Calculated properties

| Crystal | Symmetry | Case | Method | Remark | Result |
|---|---|---|---|---|---|
| InBr3 | C2/m | sheet, 2 layers | r2SCAN+D3(BJ) | - | E$_{vac}$ − E$_{CBM}$ 4.2 eV |
| alpha-B | R-3m | O substituting for B (7-fold site), 1 in 48 | DFT-PBEsol | - | total spin magnetic moment of the cell 1 μ_B; largest on-site spin moment 0.185 μ_B |
| Ba2GeO2S2 | P21/m | (010) surface, 12.2 Å film | DFT-PBEsol | - | E$_{vac}$ − E$_{CBM}$ 2.7 eV |
| Zr$_2$Ir(101) surface | I4/mcm | 4.3 Å thin film | PET-OMat-S (machine-learned potential) | - | E$_{surf}$ 1.6 J/m2 |
| NaIO$_3$ | Pnma | neutral O vacancy (site 2 of 2), 40-atom host supercell, chemical potentials taken from the elemental phases | DFT-PBEsol | doubtful: two programs disagree under PBEsol | energy of formation 1.8 eV |
| NiAlGe | F$\bar{4}$3m | - | SG4 | - | calculated band gap E$_g$ 0.0 eV |
| Mn$_6$ZnGeN$_2$ | P4/mmm | - | DFT-r2SCAN | doubtful | lattice parameter a 3.994 Å; length of lattice vector c 7.938 Å |
| Cr$_5$Al(110) surface | P4/mmm | 4.1 Å thin film | DFT-PBEsol | - | net spin moment 0.0 μ_B/atom |